First-principles data

An isolated sheet of 4H-AgI [#186] (layer count 2) was studied in HSE06+D3, where its calculated band-gap energy equals 2.9 eV. Experiment gives bulk AgI (phase not stated) a band gap of 2.8 eV (298 K). Sr₂Sb₂O₄BrCl [#6] was studied in r2SCAN, where its calculated band-gap energy equals 3.8 eV.